Task: estimate the DFT (r2SCAN) result for orthorhombic ordered K0.5Na0.5TaO3 (space group Amm2, No. 38) (remark: doubtful: it includes the strain energy of another functional's geometry).
Answer: E_f -2.89 eV per atom

Q: What does DFT (r2SCAN) give for orthorhombic V2Ni3Pd3 (space group Fmmm, No. 69)?
A: The E_f is -0.15 eV per atom.

Q: What does PET-MAD-S 1.6 (machine-learned potential) give for Ag3ZrF7 (space group R3m)?
A: The E_f is -2.49 eV per atom.

Task: estimate the r²SCAN-L result for cubic PuPt3 (space group Pm-3m, No. 221) (remark: doubtful: the cell isn't fully relaxed).
Answer: E_f -0.80 eV per atom
In the lab, PuPt3 (Pm-3m) shows a formation enthalpy of -219 kJ/mol (298 K, Knudsen effusion mass spectrometry).

Task: estimate the DFT-PBEsol result for monoclinic Si5Se6 (space group C2/m, No. 12).
Answer: E_f -0.11 eV per atom

Task: estimate the DFT (LDA) result for rhombohedral MgInAsSe (space group R3m, No. 160) (remark: doubtful: it includes the strain energy of another functional's geometry).
Answer: E_f -0.66 eV per atom

Q: What does rev-vdW-DF2 give for rhombohedral ScSbSeTe2 (space group R-3m, No. 166)?
A: The E_f is -0.76 eV per atom.

Q: What does r²SCAN+D4 give for orthorhombic SrCu2SiTe4 (space group I222, No. 23)?
A: The E_f is -0.49 eV per atom.

Q: What does DFT-PBEsol give for Ca2VRh3 (space group R-3m)?
A: The E_f is -0.35 eV per atom.

Q: What does DFT-PBEsol give for Y2Ag5Si2 (space group P4/mmm)?
A: The E_f is -0.28 eV per atom.

Q: What does WC give for trigonal SrNiPdSi (space group P-3m1, No. 164)?
A: The E_f is -0.62 eV per atom.

Task: estimate the SevenNet-0 (machine-learned potential) result for orthorhombic PbAg2GeO4 (space group I222, No. 23).
Answer: E_f -0.94 eV per atom

Q: What does vdW-DF2 give for orthorhombic Ga5Al3NSb7 (space group Pmm2, No. 25) (remark: doubtful: it includes the strain energy of another functional's geometry)?
A: The E_f is -0.08 eV per atom.

Task: estimate the DFT (r2SCAN) result for rhombohedral ordered NaTa0.5Nb0.5O3 (space group R3, No. 146).
Answer: E_f -2.82 eV per atom

Task: estimate the PET-OMAD-S (machine-learned potential) result for rhombohedral Hf2In2C (space group R-3m, No. 166).
Answer: E_f -0.60 eV per atom

Task: estimate the MACE-MPA-0 (machine-learned potential) result for tetragonal MnZn (space group P4/mmm, No. 123).
Answer: E_f 0.02 eV per atom

Task: estimate the DFT (r2SCAN) result for trigonal BaRh2O6 (space group P-31m, No. 162).
Answer: E_f -1.36 eV per atom

Q: What does PET-OMat-S (machine-learned potential) give for In3Al2P5 (space group C2/m)?
A: The E_f is -0.11 eV per atom.

Task: estimate the r²SCAN+D3(BJ) result for triclinic Sn2H7N3O2 (space group P-1, No. 2).
Answer: E_f -0.04 eV per atom

Task: estimate the SCAN+rVV10 result for AgAlTiSe4 (space group I-4) (remark: doubtful: it includes the strain energy of another functional's geometry).
Answer: E_f -0.81 eV per atom

Q: What does DFT (r2SCAN) give for orthorhombic CoNi4Au3 (space group Cmmm, No. 65)?
A: The E_f is 0.13 eV per atom.

Task: estimate the PET-OMat-S (machine-learned potential) result for CoAu4Cu3 (space group Pmmm).
Answer: E_f 0.03 eV per atom

Task: estimate the rVV10 result for hexagonal KCuH3 (space group P63/mmc, No. 194).
Answer: E_f -0.05 eV per atom

Task: estimate the PET-OMat-S (machine-learned potential) result for LaScSi (space group I4/mmm).
Answer: E_f -0.62 eV per atom